Computed values

Pd<sub>2</sub>YZn<sub>2</sub> [P2<sub>1</sub>/m, monoclinic]; r²SCAN; elastic constant C<sub>46</sub>: 17.5 GPa